First-principles data

| crystal | case | theory | remark | result |
|---|---|---|---|---|
| polar orthorhombic (Pca21) HfO2 with Sc on 6.25% of the cation sites and compensating vacancies on 1.56% of the O sites | (111)-oriented film at +1% biaxial strain, single Hf30Sc2O63 special quasirandom structure, lowest unconstrained polarization-switching path found for 32 formula units | HSE06 on r²SCAN+rVV10 geometries | not checked against measurements | polarisation switching barrier 46.1 meV per formula unit |
| adsorbate-free Si0.75Ge0.25(001)-2×1 | band of the antisymmetric deformation of GeH3 bonded to Si (2 modes per cell) at the reacting site after the step GeH4(g) → GeH3* + H* (at the two atoms of one dimer (bare Si and bare Si)), slab model with a cell area of 2.4 nm² | r²SCAN+rVV10 | not checked against measurements; the product may have lower forms | absolute IR intensity A per cell (E-field perpendicular to the surface) 2.4 km/mol |